Computed values

Within PBE, beta-Ge3N4 [P63/m] (started as P63) (remark: doubtful: it includes the strain energy of another functional's geometry) is found to have a relative energy E_rel (reference: P63/m structure) of -0.04 meV atom⁻¹.